formula; symmetry; case; theory; remark; substitution energy [eV]
Ir3Zr5; P6_3/mcm; Zr-site Ti (Ti_Zr) (8-fold site), 1 in 20; r2SCAN+SOC; -; -0.21
Sr3ZnPtO6; R-3c; Rh substituting for Pt, 1 in 4; r2SCAN; doubtful; -0.11
Zn7CdTe8; P3m1; Zn-site Ga (Ga_Zn) (site 5 of 7), 1 in 21; MACE-MPA-0 (machine-learned potential); -; 0.55
Mg3Si2; P4/mbm; Si-site As (As_Si), 1 in 16; WC; doubtful: it includes the strain energy of another functional's geometry; -0.57
AlSc2Si2; C2/m; Si-site Ge (Ge_Si), 1 in 12; PBEsol; -; 0.09
stannite-type ZnCu2GeSe4; -; Cu-site Te (Te_Cu), 1 in 10; r2SCAN; -; 2.75
SnGa2CdO6; C2/c; Sn-site Sb (Sb_Sn), 1 in 4; r2SCAN; doubtful; 1.74
PbCs2GeBr6; I4/mmm; Br-site I (I_Br), 1 in 18; rev-vdW-DF2; doubtful: it includes the strain energy of another functional's geometry; 0.52
Fr2AgBiCl6; Fm-3m; Mg substituting for Bi, 1 in 4; HSE06; doubtful: it includes the strain energy of another functional's geometry; -0.99
MoTiTe4; P-3m1; Te-site As (As_Te) (site 1 of 4), 1 in 24; HSE06; doubtful: it includes the strain energy of another functional's geometry; 0.79
HNiOCl; Cm; Ni-site Au (Au_Ni), 1 in 9; r2SCAN; doubtful: it includes the strain energy of another functional's geometry; 3.36
V2ZrO7; Pa-3; Zr-site In (In_Zr), 1 in 4; HSE06; -; 9.11
Hg3CdSe3Te; R3m; Hg-site Zn (Zn_Hg), 1 in 12; BEEF-vdW; doubtful: it includes the strain energy of another functional's geometry; -1.09
HfTi3C2As2; P3m1; Ta substituting for Ti (site 1 of 3), 1 in 12; r2SCAN+SOC; doubtful: it includes the strain energy of another functional's geometry; 0.35
fergusonite NbLaO4; C2/c; La-site Ca (Ca_La), 1 in 4; HSE06; doubtful: it includes the strain energy of another functional's geometry; 5.05
1T-PdTe2; -; Pd-site W (W_Pd), 1 in 9; HSE06; doubtful: a missing or small moment may come from starting with too little spin, or none; 2.73
PtCaGe; P31m; Ge-site Si (Si_Ge), 1 in 9; r2SCAN; -; -0.02
Mg2Pt3Ga2; R-3m; In substituting for Ga, 1 in 14; r2SCAN+D3(BJ); -; 0.52
SnMo2WS8; P-6m2; S-site N (N_S) (site 1 of 4), 1 in 24; r2SCAN+D3(BJ); -; 1.98
Al4CdSb4S; Cm; Sb-site Bi (Bi_Sb) (site 2 of 4), 1 in 12; PBEsol; -; 0.48
Zn3La5; P4/mmm; Zn-site Ga (Ga_Zn) (site 1 of 2), 1 in 12; PBEsol; doubtful; -0.56
Ti2Ag; I4/mmm; In substituting for Ti, 1 in 18; LDA; doubtful: it includes the strain energy of another functional's geometry; -0.09
ZnMoO4; P2/c; Ag substituting for Zn, 1 in 4; HSE06; doubtful: this method may have relaxed the cell to another structure than the given one; 3.82
Sn2Ge5; Cm; Ge-site B (B_Ge) (site 3 of 10), 1 in 30; PBEsol; -; 0.75